First-principles data

RbLa9Ir4O24 (I4/m) was studied in DFT (r2SCAN), where its rms atomic displacement of rubidium per Cartesian direction at 0 K equals 0.055 Å, its rms atomic displacement of lanthanum per Cartesian direction at 0 K equals 0.035 Å, its rms atomic displacement of iridium per Cartesian direction at 0 K equals 0.027 Å and its rms atomic displacement of oxygen per Cartesian direction at 0 K equals 0.060 Å.

M-neodymium niobate was studied in DFT (r2SCAN), where its rms atomic displacement of neodymium per Cartesian direction at 0 K equals 0.031 Å, its rms atomic displacement of niobium per Cartesian direction at 0 K equals 0.034 Å and its rms atomic displacement of oxygen per Cartesian direction at 0 K equals 0.058 Å.

Within DFT (r2SCAN), LaIn2 (Imma) is found to have an rms atomic displacement of lanthanum per Cartesian direction at 0 K of 0.038 Å and an rms atomic displacement of indium per Cartesian direction at 0 K of 0.043 Å.

Ba2Ir3O8 (C2/m) was studied in DFT (r2SCAN), where its rms atomic displacement of barium per Cartesian direction at 0 K equals 0.037 Å, its rms atomic displacement of iridium per Cartesian direction at 0 K equals 0.027 Å and its rms atomic displacement of oxygen per Cartesian direction at 0 K equals 0.055 Å.

4H-niobium diselenide (P-6m2) was studied in r2SCAN+rVV10, where its rms atomic displacement of niobium per Cartesian direction at 0 K equals 0.035 Å and its rms atomic displacement of selenium per Cartesian direction at 0 K equals 0.039 Å.

Nb7Ru6B8 (P6/m) was studied in DFT (r2SCAN), where its rms atomic displacement of niobium per Cartesian direction at 0 K equals 0.030 Å, its rms atomic displacement of ruthenium per Cartesian direction at 0 K equals 0.031 Å and its rms atomic displacement of boron per Cartesian direction at 0 K equals 0.055 Å.

MgCdTe2 (I-42d) was studied in r2SCAN+rVV10, where its rms atomic displacement of magnesium per Cartesian direction at 0 K equals 0.064 Å, its rms atomic displacement of cadmium per Cartesian direction at 0 K equals 0.049 Å and its rms atomic displacement of tellurium per Cartesian direction at 0 K equals 0.044 Å.

Within DFT (r2SCAN), Cs2Sn(IO3)6 (R-3) is found to have an rms atomic displacement of cesium per Cartesian direction at 0 K of 0.045 Å, an rms atomic displacement of tin per Cartesian direction at 0 K of 0.035 Å, an rms atomic displacement of iodine per Cartesian direction at 0 K of 0.038 Å and an rms atomic displacement of oxygen per Cartesian direction at 0 K of 0.069 Å.

Within DFT (r2SCAN), SnAs2O4 (P21/c) is found to have an rms atomic displacement of tin per Cartesian direction at 0 K of 0.042 Å, an rms atomic displacement of arsenic per Cartesian direction at 0 K of 0.044 Å and an rms atomic displacement of oxygen per Cartesian direction at 0 K of 0.066 Å.

SrPdIn2 (Cmcm) was studied in DFT (r2SCAN), where its rms atomic displacement of strontium per Cartesian direction at 0 K equals 0.046 Å, its rms atomic displacement of palladium per Cartesian direction at 0 K equals 0.042 Å and its rms atomic displacement of indium per Cartesian direction at 0 K equals 0.042 Å.

ZnCrP2O7 (P-1) was studied in r2SCAN+U, where its rms atomic displacement of zinc per Cartesian direction at 0 K equals 0.044 Å, its rms atomic displacement of chromium per Cartesian direction at 0 K equals 0.045 Å, its rms atomic displacement of phosphorus per Cartesian direction at 0 K equals 0.039 Å and its rms atomic displacement of oxygen per Cartesian direction at 0 K equals 0.058 Å.

Within r2SCAN+U, cobalt orthoborate (P21212) is found to have an rms atomic displacement of cobalt per Cartesian direction at 0 K of 0.041 Å, an rms atomic displacement of boron per Cartesian direction at 0 K of 0.052 Å and an rms atomic displacement of oxygen per Cartesian direction at 0 K of 0.054 Å.

Ca2MgO3 (P-3m1) was studied in DFT (r2SCAN), where its rms atomic displacement of calcium per Cartesian direction at 0 K equals 0.043 Å, its rms atomic displacement of magnesium per Cartesian direction at 0 K equals 0.054 Å and its rms atomic displacement of oxygen per Cartesian direction at 0 K equals 0.056 Å.

BaSr4O5 (C2/m) was studied in DFT (r2SCAN), where its rms atomic displacement of barium per Cartesian direction at 0 K equals 0.037 Å, its rms atomic displacement of strontium per Cartesian direction at 0 K equals 0.040 Å and its rms atomic displacement of oxygen per Cartesian direction at 0 K equals 0.064 Å.

Within DFT (r2SCAN), Na2GeTeO6 (P-31c) is found to have an rms atomic displacement of sodium per Cartesian direction at 0 K of 0.062 Å, an rms atomic displacement of germanium per Cartesian direction at 0 K of 0.034 Å, an rms atomic displacement of tellurium per Cartesian direction at 0 K of 0.029 Å and an rms atomic displacement of oxygen per Cartesian direction at 0 K of 0.054 Å.

Cd2OSe (I-42d) was studied in DFT (r2SCAN), where its rms atomic displacement of cadmium per Cartesian direction at 0 K equals 0.045 Å, its rms atomic displacement of oxygen per Cartesian direction at 0 K equals 0.058 Å and its rms atomic displacement of selenium per Cartesian direction at 0 K equals 0.046 Å.

FeTiTe (F-43m) was studied in DFT (r2SCAN), where its rms atomic displacement of iron per Cartesian direction at 0 K equals 0.037 Å, its rms atomic displacement of titanium per Cartesian direction at 0 K equals 0.041 Å and its rms atomic displacement of tellurium per Cartesian direction at 0 K equals 0.031 Å.

Within DFT (r2SCAN), Ta2S3 (P6322) is found to have an rms atomic displacement of tantalum per Cartesian direction at 0 K of 0.027 Å and an rms atomic displacement of sulfur per Cartesian direction at 0 K of 0.043 Å.

C4H4CdN10 (Pbcn) was studied in r2SCAN+rVV10, where its rms atomic displacement of cadmium per Cartesian direction at 0 K equals 0.041 Å, its rms atomic displacement of carbon per Cartesian direction at 0 K equals 0.056 Å, its rms atomic displacement of nitrogen per Cartesian direction at 0 K equals 0.061 Å and its rms atomic displacement of hydrogen per Cartesian direction at 0 K equals 0.139 Å.

Within r2SCAN+rVV10, Ba3AgUS6 (R-3c) is found to have an rms atomic displacement of silver per Cartesian direction at 0 K of 0.082 Å, an rms atomic displacement of barium per Cartesian direction at 0 K of 0.041 Å, an rms atomic displacement of uranium per Cartesian direction at 0 K of 0.030 Å and an rms atomic displacement of sulfur per Cartesian direction at 0 K of 0.058 Å.

Within r2SCAN+U, CrHfNbO6 (P42nm) is found to have an rms atomic displacement of chromium per Cartesian direction at 0 K of 0.036 Å, an rms atomic displacement of hafnium per Cartesian direction at 0 K of 0.030 Å, an rms atomic displacement of niobium per Cartesian direction at 0 K of 0.032 Å and an rms atomic displacement of oxygen per Cartesian direction at 0 K of 0.053 Å.

Within DFT (r2SCAN), Ti4N3 (R-3m) is found to have an rms atomic displacement of titanium per Cartesian direction at 0 K of 0.038 Å and an rms atomic displacement of nitrogen per Cartesian direction at 0 K of 0.049 Å.

Ba2CaCrO6 (Fm-3m) was studied in DFT (r2SCAN), where its rms atomic displacement of barium per Cartesian direction at 0 K equals 0.039 Å, its rms atomic displacement of calcium per Cartesian direction at 0 K equals 0.043 Å, its rms atomic displacement of chromium per Cartesian direction at 0 K equals 0.039 Å and its rms atomic displacement of oxygen per Cartesian direction at 0 K equals 0.064 Å.

Within DFT (r2SCAN), Nb4Ni2N (Fd-3m) is found to have an rms atomic displacement of niobium per Cartesian direction at 0 K of 0.033 Å, an rms atomic displacement of nickel per Cartesian direction at 0 K of 0.041 Å and an rms atomic displacement of nitrogen per Cartesian direction at 0 K of 0.049 Å.